{"formula": "monoclinic Sr₅N₂S₂", "sg": "C2/m, no. 12", "xc": "HISS", "calculated bandgap energy [eV]": 2.08}
{"formula": "Y2GeCl2", "sg": "R-3m", "xc": "HSE06+D3", "calculated bandgap energy [eV]": 0.57}
{"formula": "tetragonal HfYSb", "sg": "P4/nmm, no. 129", "xc": "r2SCAN+rVV10", "calculated bandgap energy [eV]": 0.00}
{"formula": "tetragonal Al₂ZnTi₃", "sg": "P4/mmm, no. 123", "case": "(101) slab, 10.8 Å slab", "xc": "hybrid DFT (HSE06)", "calculated bandgap energy [eV]": 0.00}
{"formula": "monoclinic InPt₂Ba₂", "sg": "C2/c, no. 15", "xc": "DFT-LDA", "calculated bandgap energy [eV]": 0.00}
{"formula": "tetragonal SnNbZr", "sg": "I4/mmm, no. 139", "case": "(100) slab, 8.0 Å slab", "xc": "r2SCAN+D3(BJ)-ATM", "calculated bandgap energy [eV]": 0.00}
{"formula": "tetragonal CuCaSrSb", "sg": "I-4m2, no. 119", "xc": "HSE12s", "calculated bandgap energy [eV]": 0.25}
{"formula": "orthorhombic CuIr", "sg": "Fddd, no. 70", "xc": "r2SCAN+SOC", "calculated bandgap energy [eV]": 0.00}
{"formula": "tetragonal ordered TiIn₀.₅Ga₀.₅", "sg": "P4/mmm, no. 123", "case": "(110) slab, 4.1 Å slab", "xc": "DFT (PBEsol)", "calculated bandgap energy [eV]": 0.00}
{"formula": "monoclinic CdPb₄S₂Te₃", "sg": "Cm, no. 8", "xc": "B1WC", "calculated bandgap energy [eV]": 1.05}
{"formula": "antiperovskite SnCa₃O", "xc": "DFT (r2SCAN)", "calculated bandgap energy [eV]": 0.15}
{"formula": "Rb2NaRhF6", "sg": "Fm-3m", "case": "(110) surface, 9.0 Å film", "xc": "DFT-LDA", "calculated bandgap energy [eV]": 1.22}
{"formula": "monoclinic ZrRb₂Cl₂I₄", "sg": "C2/m, no. 12", "case": "(001) slab, 6.4 Å slab", "xc": "hybrid DFT (HSE06)", "calculated bandgap energy [eV]": 3.00}
{"formula": "cubic IrCa₆Sr₂", "sg": "Fm-3m, no. 225", "case": "(111) slab, 6.5 Å slab", "xc": "DFT (PBEsol)", "calculated bandgap energy [eV]": 0.00}
{"formula": "monoclinic ScYO₄", "sg": "Cm, no. 8", "case": "(010) slab, 8.9 Å slab", "xc": "HISS", "calculated bandgap energy [eV]": 4.63}
{"formula": "rhombohedral Al₇Ag₂LaCa₂", "sg": "R-3m, no. 166", "xc": "hybrid DFT (HSE06)", "calculated bandgap energy [eV]": 0.00}